Compound & Space group & System & Functional & Remark & ⁶⁹Ga quadrupolar coupling constant C_Q [MHz] & Atomic spin population (Voronoi partitioning) [electrons] \\
\hline
beta-Ga2O3 & C2/m & N on O's site next to Zn on Ga's site, charge +2, spin 1, on the Ga site with 4 O at a mean 1.84 Å and the O site with 3 Ga at a mean 1.91 Å, about C1 symmetry, nucleus: Ga with 5 O at 1.89 to 2.04 Å, 2.44 Å from the atom with the most spin & PBEsol on HSE06 geometries & the ground state is unsure & 21.6 & 0.023 \\
GaN (gallium(III) nitride) & - & Sc-vacancy pair (ScGa–VGa), charge -1, spin 1, about Cs symmetry, nucleus: Ga with 4 N at 1.92 to 1.95 Å, 1.92 Å from the atom with the most spin, mean of 2 alike & PBEsol on HSE06 geometries & - & 11.4 & -0.002 \\